First-principles data

When a neutral Ir vacancy (site 3 of 3) in Ti4Ir3 (space group P-1) (28-atom cell) is calculated with optB88-vdW, the DOS within ~0.4 eV of EF is 0.866 states/eV per atom.
We ran PET-OMat-S (machine-learned potential) on Nb₄Ru₅Ni (space group C2/m) and found that its mean atomic volume is 15.4 A^3/atom.
When a germanium dopant on a silicon site in ZrCoSi (space group Pnma) (with 12.5% germanium) is calculated with HSEsol, the DOS within ~0.4 eV of EF is 0.449 states/eV per atom.
When Mn substituting for Sb in Ba2MgSbO6 (space group Fm-3m) (1 in 4) is calculated with DFT (r2SCAN), the unit-cell edge length a is 8.140 angstrom, the average of the 6 shortest interatomic distances from the doping site is 1.869 angstrom and the relative change in volume per atom is -1.964 %.
When a gold dopant on a mercury site in K₂HgSnSe₄ (space group I4̄2m) (1/4 substitution) is calculated with DFT-PBEsol, the total spin moment ms of the cell is 1 μB and the largest local spin magnetic moment μ_spin is 0.228 μB.
We ran DFT-PBEsol on Nb₂V₃Al (space group P6₃/mmc) and found that its elastic stiffness constant C33 is 331.6 GPa, its elastic stiffness constant C44 is 65.67 GPa, its VRH Poisson's ratio is 0.359, its isotropic aggregate VP is 6.160 km/s, its polycrystalline transverse sound velocity is 2.890 km/s and its elastic Debye temperature θD is 394.1 K.
When Ni2InTaO6 (space group R3) is calculated with hybrid DFT (HSE06), the unit-cell edge length a is 5.202 angstrom and the length of lattice vector c is 14.15 angstrom.
When Hf₃Ru₂Ni (space group P4/mmm) is calculated with DFT-PBEsol, the elastic stiffness constant C33 is 271.6 GPa, the elastic stiffness constant C44 is 73.97 GPa, the VRH Poisson's ratio is 0.322, the isotropic aggregate VP is 4.674 km/s, the polycrystalline transverse sound velocity is 2.396 km/s and the elastic Debye temperature θD is 315.8 K.
When Hg₂GePbP₄ (space group I4̄) is calculated with DFT (r2SCAN), the elastic stiffness constant C44 is 43.39 GPa, the VRH Poisson's ratio is 0.287, the isotropic aggregate VP is 3.982 km/s, the polycrystalline transverse sound velocity is 2.175 km/s and the elastic Debye temperature θD is 248.2 K.
When an antimony dopant on a tin site (site 2 of 4) in Sn₄PtS₈Se₂ (space group P3m1) (with 25% antimony) is calculated with r2SCAN+D3(BJ), the unit-cell edge length a is 3.674 angstrom, the length of lattice vector c is 29.33 angstrom, the average of the 6 shortest interatomic distances from the doping site is 2.628 angstrom and the relative change in volume per atom is 0.572 %.
When a tin dopant on a tellurium site (next to 2 Cu and 2 Ge) in Cu₂GeTe₃ (space group Cm) (1/15 substitution) is calculated with DFT (LDA), the DOS within ~0.4 eV of EF is 0.289 states/eV per atom.
We ran DFT-PBEsol on the Sr₂Ag (001) surface (space group C2/m) (d_slab = 15.0 Å) and found that its surface energy γ is 0.50 J/m².
When the BaIr₂As₂ (100) surface (space group I4/mmm) (d_slab = 4.0 Å) is calculated with MACE-MPA-0 (machine-learned potential), the surface energy γ is 0.70 J/m².
We ran DFT-PBEsol on Cd₃Mg₃Se₅Te (space group Cm) and found that its mean atomic volume is 28.2 A^3/atom.
We ran DFT-PBEsol on a neutral oxygen monovacancy in Zr₅Ge₃O (space group P6₃/mcm) (36-atom simulation cell) and found that its DOS within ~0.4 eV of EF is 0.452 states/eV per atom.
We ran DFT (r2SCAN) on Cu2CdGeS3Se (space group Cm) and found that its formation energy from the elements is -0.51 eV per atom.
When the Sc₂PBi (112̄0) surface (space group R3̄m) (d_slab = 3.8 Å) is calculated with hybrid DFT (HSE06), the theoretical direct gap Eg,dir is 1.317 eV.
When an aluminum dopant on an indium site (11-fold site) in ZrPtIn₅ (space group P4/mmm) (1/20 substitution) is calculated with DFT (r2SCAN), the substitution energy E_sub is -0.25 eV.
We ran DFT-PBEsol on the Ti₄AuZnC₂ (112̄0) surface (space group P6̄m2) (d_slab = 7.6 Å) and found that its surface energy γ is 2.23 J/m².
We ran hybrid DFT (HSE06) on the Rh₃Zn₂Al (010) surface (space group Cmmm) (d_slab = 12.6 Å) and found that its E_vac − EF is 4.82 eV.
We ran DFT (r2SCAN) on a tin dopant on a selenium site in PbSe₂ (space group I4/mcm) (with 6.25% tin) and found that its theoretical gap between the highest occupied and lowest unoccupied levels is 0.000 eV.
We ran DFT (r2SCAN) on Sb substituting for As in HfTiAsP (space group P-3m1) (1 in 8) and found that its DOS within ~0.4 eV of EF is 0.337 states/eV per atom.
When PdNi₂Si₂ (space group P4/mbm) is calculated with DFT-PBEsol, the bulk modulus B0 is 207 GPa.
We ran rMGGAC on Al₂Ga₂N₂PSb (space group Amm2) and found that its theoretical bandgap is 0.00 eV.
When LiFeTi₂O₆ (space group R3) is calculated with DFT (r2SCAN) (remark: not the ground state; doubtful), the electron effective mass is 3.44 m_0.
When In substituting for Pd in Fe2RhPd (space group P4/mmm) (1 in 8) is calculated with DFT-PBEsol, the unit-cell edge length a is 2.695 angstrom, the length of lattice vector c is 7.166 angstrom, the average of the 12 shortest interatomic distances from the doping site is 2.715 angstrom and the relative change in volume per atom is 0.943 %.
When the TiRu₅Si₄ (101) surface (space group P4/mmm) (d_slab = 11.5 Å) is calculated with HISS, the theoretical bandgap is 0.00 eV.
We ran rMS-RPBEl on ZrHf₂S₆ (space group P3̄1m) and found that its electron effective mass is 0.63 m_0.
We ran HSE12 on a (001) film of Nb (approximately 14 Å thick, with Ta on the outermost Nb sites) and found that its theoretical bandgap is 0.00 eV.
We ran hybrid DFT (HSE06) on a (010) film of BaRh₂In₅ (slab thickness of about 8 Å, indexed in the ordered cell, In atoms nearest the surface replaced with Zn) and found that its DOS within ~0.2 eV of EF is 0.486 states/eV per atom.
We ran SCAN on ordered Mg₀.₅Cd₁.₅Ge (space group Pn3̄m) and found that its DOS within ~0.4 eV of EF is 0.196 states/eV per atom.
We ran vdW-DF-C09 on the Y₃IrAu₂In₃ (101̄0) surface (space group P6̄2m) (d_slab = 13.2 Å) and found that its E_vac − EF is 3.09 eV.